First-principles data

Task: estimate the r2SCAN result for an O atom (of a hydroxyl; neighbours Zn at 1.99 Å (which has 4 O), In at 2.27 Å (6 O), In at 2.36 Å (6 O); H at 0.967 Å; 0.97 Å from the defect) at interstitial H (charge +1; as a hydroxyl; nearest metals Zn at 2.4 Å, In at 2.6 Å, In at 2.7 Å, Zn at 2.9 Å and Zn at 3.0 Å) in In-Ga-Zn oxide (amorphous, 1:1:2 metal atomic ratio) (remark: such values missed their lab check; a learned potential made the glass).
Answer: ¹⁷O QCC (C_Q) -6.75 MHz and asymmetry parameter of the nuclear quadrupole interaction 0.19

Q: What does r2SCAN give for an O atom (bonded to 2 Ga and 1 Zn; 3.63 Å from the defect) at an O vacancy holding one H (charge -1; as H on metal; the missing O was bonded to 2 Ga and 1 Zn; nearest metals Ga at 1.5 Å, Ga at 1.6 Å, Zn at 2.0 Å, Ga at 3.5 Å and Zn at 3.5 Å) in In-Ga-Zn oxide (amorphous, 1:3:2 metal atomic ratio) (remark: such values missed their lab check; a learned potential made the glass; metals trap two of the electrons, and in HSE06 such forms are almost never as stable as charge +1)?
A: The ¹⁷O QCC (C_Q) is 5.67 MHz and the asymmetry parameter of the nuclear quadrupole interaction is 0.49.

Q: What does HSE06 on r2SCAN geometries give for an O atom (bonded to 2 In and 2 Zn; 3.79 Å from the defect) at an O vacancy holding one H (charge -1; as H on metal; the missing O was bonded to 1 In, 1 Ga and 1 Zn; nearest metals Ga at 1.8 Å, Zn at 2.1 Å, In at 2.6 Å, Zn at 3.0 Å and Ga at 3.2 Å) in amorphous In-Ga-Zn oxide (In:Ga:Zn = 1:2:1) (remark: such values missed their lab check; a learned potential made the glass; it may ionize in a larger cell; metals trap two of the electrons, and in HSE06 such forms are almost never as stable as charge +1)?
A: The ¹⁷O QCC (C_Q) is 1.07 MHz.

Task: estimate the r2SCAN result for an O atom (bonded to 1 In and 2 Ga; 3.09 Å from the defect) at interstitial H (charge +1; as a hydroxyl; nearest metals Ga at 2.5 Å, In at 2.6 Å, Ga at 2.7 Å, In at 2.9 Å and Ga at 2.9 Å) in In-Ga-Zn oxide (amorphous, 2:3:1 metal atomic ratio) (remark: such values missed their lab check; a learned potential made the glass).
Answer: ¹⁷O QCC (C_Q) 5.61 MHz and asymmetry parameter of the nuclear quadrupole interaction 0.44

Task: estimate the r2SCAN result for an O atom (bonded to 2 In and 1 Ga; to 2 In and 2 Ga without the defect; 2.58 Å from the defect) at interstitial H (charge -1; as H on metal; nearest metals Ga at 1.7 Å, In at 2.1 Å, In at 2.1 Å, In at 2.9 Å and Ga at 3.2 Å) in amorphous In-Ga-Zn oxide (In:Ga:Zn = 3:2:1) (remark: such values missed their lab check; a learned potential made the glass; usually not the lowest form at this charge).
Answer: ¹⁷O QCC (C_Q) 2.60 MHz and asymmetry parameter of the nuclear quadrupole interaction 0.18

Q: What does LAK on r2SCAN geometries give for an O atom (bonded to 3 Ga; to 1 In and 2 Ga without the defect; 3.42 Å from the defect) at interstitial H (charge +1; as a hydroxyl; nearest metals Ga at 2.4 Å, In at 2.6 Å, Ga at 2.8 Å, Ga at 2.9 Å and In at 3.0 Å) in amorphous indium gallium oxide with an atomic In:Ga ratio of 2:1 (remark: such values missed their lab check; a learned potential made the glass)?
A: The ¹⁷O QCC (C_Q) is 4.05 MHz.

Task: estimate the LAK on r2SCAN geometries result for an O atom (bonded to 1 Ga and 2 Zn; 3.26 Å from the defect) at interstitial H (charge +1; as a hydroxyl; nearest metals Ga at 2.2 Å, Ga at 2.4 Å, Ga at 2.6 Å, Ga at 3.1 Å and Zn at 3.3 Å) in amorphous gallium zinc oxide with an atomic Ga:Zn ratio of 2:1 (remark: such values missed their lab check; a learned potential made the glass).
Answer: ¹⁷O QCC (C_Q) 5.11 MHz

Task: estimate the LAK on r2SCAN geometries result for an O atom (neighbours Ga at 1.82 Å (which has 4 O), Ga at 2.05 Å (5 O), In at 2.19 Å (5 O); 2.48 Å from the defect) at an O vacancy with one H 3.3 Å away (charge -1; as H on metal; the missing O was bonded to 1 In and 2 Ga; the metals nearest to the vacant site are In at 1.5 Å, Ga at 1.7 Å, Ga at 2.7 Å, Ga at 3.5 Å and In at 3.7 Å) in amorphous indium gallium oxide with an atomic In:Ga ratio of 1:1 (remark: such values missed their lab check; a learned potential made the glass; metals trap two of the electrons, and in HSE06 such forms are almost never as stable as charge +1).
Answer: ¹⁷O QCC (C_Q) 5.40 MHz and asymmetry parameter of the nuclear quadrupole interaction 0.10

Task: estimate the HSE06 on r2SCAN geometries result for an O atom (bonded to 2 Ga and 1 Zn; to 2 Ga and 2 Zn without the defect; 3.77 Å from the defect) at interstitial H (charge -1; as H on metal; nearest metals Zn at 1.8 Å, In at 1.9 Å, Ga at 2.9 Å, Zn at 2.9 Å and In at 3.1 Å) in In-Ga-Zn oxide (amorphous, 1:4:1 metal atomic ratio) (remark: such values missed their lab check; a learned potential made the glass; usually not the lowest form at this charge).
Answer: ¹⁷O QCC (C_Q) 5.23 MHz

Task: estimate the r2SCAN result for an O atom (bonded to 4 Zn; 2.82 Å from the defect) at an O vacancy holding one H (charge +1; as H on metal; the missing O was bonded to 1 Ga and 2 Zn; nearest metals Ga at 1.7 Å, Zn at 1.9 Å, Zn at 2.1 Å, Ga at 3.2 Å and Zn at 3.2 Å) in amorphous gallium zinc oxide with an atomic Ga:Zn ratio of 1:5 (remark: such values missed their lab check; a learned potential made the glass).
Answer: ¹⁷O QCC (C_Q) 3.43 MHz and asymmetry parameter of the nuclear quadrupole interaction 0.61

Q: What does LAK on r2SCAN geometries give for an O atom (bonded to 2 In and 2 Zn; 2.74 Å from the defect) at an O vacancy with one H 2.2 Å away (charge -1; as H on metal; the missing O was bonded to 2 In and 1 Zn; the metals nearest to the vacant site are In at 1.6 Å, In at 1.8 Å, Zn at 2.3 Å, In at 3.2 Å and In at 3.3 Å) in amorphous indium zinc oxide with an atomic In:Zn ratio of 1:1 (remark: such values missed their lab check; a learned potential made the glass; the structure isn't a minimum in HSE06; it may ionize in a larger cell; metals trap two of the electrons, and in HSE06 such forms are almost never as stable as charge +1)?
A: The ¹⁷O QCC (C_Q) is 1.38 MHz.

Task: estimate the r2SCAN result for an O atom (bonded to 1 In and 2 Ga; 3.66 Å from the defect) at an O vacancy (charge +2; the missing O was bonded to 3 Ga; nearest metals Ga at 1.8 Å, Ga at 2.1 Å, Ga at 2.8 Å, In at 3.1 Å and Ga at 3.5 Å) in amorphous indium gallium oxide with an atomic In:Ga ratio of 1:2 (remark: such values missed their lab check; a learned potential made the glass).
Answer: ¹⁷O QCC (C_Q) -3.61 MHz and asymmetry parameter of the nuclear quadrupole interaction 0.81

Q: What does HSE06 on r2SCAN geometries give for an O atom (bonded to 3 In and 1 Zn; 3.56 Å from the defect) at an O vacancy (charge +2; the missing O was bonded to 1 In and 3 Zn; nearest metals Zn at 1.9 Å, Zn at 2.3 Å, Zn at 2.4 Å, In at 2.5 Å and In at 3.3 Å) in amorphous indium zinc oxide with an atomic In:Zn ratio of 2:1 (remark: such values missed their lab check; a learned potential made the glass)?
A: The ¹⁷O QCC (C_Q) is -1.65 MHz.

Q: What does HSE06 on r2SCAN geometries give for an O atom (bonded to 3 In; to 4 In without the defect; 2.84 Å from the defect) at an O vacancy holding one H (charge +1; as H on metal; the missing O was bonded to 2 In and 1 Zn; nearest metals Zn at 1.9 Å, In at 2.2 Å, In at 2.6 Å, Zn at 2.7 Å and In at 3.3 Å) in amorphous In-Zn oxide (In:Zn = 5:1) (remark: such values missed their lab check; a learned potential made the glass; includes a lasting rearrangement of the glass)?
A: The ¹⁷O QCC (C_Q) is 3.51 MHz.

Q: What does HSE06 on r2SCAN geometries give for an O atom (bonded to 1 In, 1 Ga and 1 Zn; 3.21 Å from the defect) at interstitial H (charge +1; as a hydroxyl; nearest metals Ga at 2.3 Å, Zn at 2.3 Å, Zn at 2.7 Å, Ga at 2.8 Å and In at 3.0 Å) in a-InGaZnO4 at a low density of 5.53 g/cm³ (remark: such values missed their lab check; a learned potential made the glass)?
A: The ¹⁷O QCC (C_Q) is -4.09 MHz.

Task: estimate the r2SCAN result for an O atom (bonded to 3 In; 3.57 Å from the defect) at an O vacancy holding one H (charge +1; as H on metal; the missing O was bonded to 2 In and 1 Ga; nearest metals In at 1.8 Å, In at 2.2 Å, Ga at 2.8 Å, In at 3.2 Å and In at 3.6 Å) in In-Ga-Zn oxide (amorphous, 10:1:1 metal atomic ratio) (remark: such values missed their lab check; a learned potential made the glass).
Answer: ¹⁷O QCC (C_Q) 4.89 MHz and asymmetry parameter of the nuclear quadrupole interaction 0.66

Task: estimate the r2SCAN with semicore states result for an O atom (bonded to 2 In and 1 Ga at 1.82 to 2.14 Å) in In-Ga-Zn oxide (amorphous, 4:1:1 metal atomic ratio) (pristine structure from quench run 7) (remark: such values missed their lab check; a learned potential made the glass).
Answer: ¹⁷O QCC (C_Q) 4.62 MHz

Q: What does r2SCAN give for an O atom (neighbours Ga at 1.90 Å (which has 4 O), Zn at 2.02 Å (4 O), In at 2.13 Å (5 O), In at 2.32 Å (5 O); 1.67 Å from the defect) at an O vacancy (charge +2; the missing O was bonded to 2 In, 1 Ga and 1 Zn; nearest metals Ga at 1.6 Å, Zn at 2.1 Å, In at 2.6 Å, In at 2.8 Å and Zn at 3.4 Å) in In-Ga-Zn oxide (amorphous, 2:1:2 metal atomic ratio) (remark: such values missed their lab check; a learned potential made the glass)?
A: The ¹⁷O QCC (C_Q) is -2.64 MHz and the asymmetry parameter of the nuclear quadrupole interaction is 0.76.

Task: estimate the LAK on r2SCAN geometries result for an O atom (bonded to 2 Ga and 1 Zn; 3.37 Å from the defect) at an O vacancy (charge +2; the missing O was bonded to 4 Zn; nearest metals Zn at 1.8 Å, Zn at 2.1 Å, Zn at 2.4 Å, Zn at 2.5 Å and Ga at 3.0 Å) in amorphous gallium zinc oxide with an atomic Ga:Zn ratio of 1:1 (remark: such values missed their lab check; a learned potential made the glass).
Answer: ¹⁷O QCC (C_Q) -4.45 MHz

Task: estimate the LAK on r2SCAN geometries result for an O atom (bonded to 4 Zn; 3.90 Å from the defect) at an O vacancy holding one H (charge +1; as H on metal; the missing O was bonded to 1 In and 3 Zn; nearest metals In at 1.8 Å, Zn at 2.1 Å, Zn at 2.2 Å, Zn at 2.2 Å and In at 3.3 Å) in amorphous indium zinc oxide with an atomic In:Zn ratio of 1:3 (remark: such values missed their lab check; a learned potential made the glass).
Answer: ¹⁷O QCC (C_Q) 3.27 MHz

Q: What does r2SCAN with semicore states give for an O atom (bonded to 2 In and 2 Zn at 1.98 to 2.21 Å) in amorphous indium zinc oxide with an atomic In:Zn ratio of 1:2 (pristine structure from quench run 6) (remark: such values missed their lab check; a learned potential made the glass; the sign means little, as η is near 1)?
A: The ¹⁷O QCC (C_Q) is 2.74 MHz.

Task: estimate the r2SCAN result for an O atom (bonded to 2 In and 2 Zn; 3.03 Å from the defect) at an O vacancy with one H 3.7 Å away (charge -1; as H on metal; the missing O was bonded to 2 In and 2 Zn; the metals nearest to the vacant site are Zn at 1.8 Å, In at 2.0 Å, Zn at 2.3 Å, In at 2.7 Å and In at 3.4 Å) in In-Ga-Zn oxide (amorphous, 5:1:6 metal atomic ratio) (remark: such values missed their lab check; a learned potential made the glass; it may ionize in a larger cell; metals trap two of the electrons, and in HSE06 such forms are almost never as stable as charge +1).
Answer: ¹⁷O QCC (C_Q) -2.01 MHz and asymmetry parameter of the nuclear quadrupole interaction 0.53

Task: estimate the r2SCAN result for an O atom (bonded to 1 Ga and 3 Zn; 3.65 Å from the defect) at interstitial H (charge -1; as a hydroxyl; nearest metals Zn at 2.4 Å, Zn at 2.4 Å, Ga at 2.6 Å, In at 2.7 Å and Ga at 3.0 Å) in In-Ga-Zn oxide (amorphous, 1:3:6 metal atomic ratio) (remark: such values missed their lab check; a learned potential made the glass; metals trap two of the electrons, and in HSE06 such forms are almost never as stable as charge +1; includes a lasting rearrangement of the glass).
Answer: ¹⁷O QCC (C_Q) 2.64 MHz and asymmetry parameter of the nuclear quadrupole interaction 0.23

Q: What does r2SCAN with semicore states give for an O atom (bonded to 3 Ga at 1.86 to 1.91 Å) (the lower in coupling of 2 such) in amorphous indium gallium oxide with an atomic In:Ga ratio of 1:5 (pristine structure from quench run 8) (remark: such values missed their lab check; a learned potential made the glass)?
A: The ¹⁷O QCC (C_Q) is 5.15 MHz.

Q: What does LAK on r2SCAN geometries give for an O atom (bonded to 3 Ga at 1.85 to 1.89 Å) (the 2nd highest in coupling of 3 such) in amorphous gallium zinc oxide with an atomic Ga:Zn ratio of 5:1 (pristine structure from quench run 6) (remark: such values missed their lab check; a learned potential made the glass)?
A: The ¹⁷O QCC (C_Q) is 5.05 MHz.

Task: estimate the HSE06 on r2SCAN geometries result for an O atom (bonded to 1 In, 1 Ga and 2 Zn; 3.56 Å from the defect) at an O vacancy (charge +2; the missing O was bonded to 2 In and 2 Zn; nearest metals In at 2.0 Å, In at 2.2 Å, Zn at 2.6 Å, Zn at 2.9 Å and Zn at 3.1 Å) in In-Ga-Zn oxide (amorphous, 3:1:1 metal atomic ratio) (remark: such values missed their lab check; a learned potential made the glass; includes a lasting rearrangement of the glass).
Answer: ¹⁷O QCC (C_Q) 3.04 MHz

Task: estimate the LAK on r2SCAN geometries result for an O atom (bonded to 3 In; to 3 In and 1 Zn without the defect; 3.51 Å from the defect) at interstitial H (charge +1; as a hydroxyl; nearest metals In at 2.6 Å, In at 2.7 Å, In at 2.8 Å, In at 2.9 Å and Ga at 3.1 Å) in In-Ga-Zn oxide (amorphous, 4:2:3 metal atomic ratio) (remark: such values missed their lab check; a learned potential made the glass; the sign means little, as η is near 1).
Answer: ¹⁷O QCC (C_Q) -2.78 MHz

Q: What does LAK on r2SCAN geometries give for an O atom (bonded to 3 Ga at 1.84 to 1.99 Å) (the lower in coupling of 2 such) in glassy Ga2O3 (pristine structure from quench run 8) (remark: such values missed their lab check; a learned potential made the glass)?
A: The ¹⁷O QCC (C_Q) is 4.75 MHz.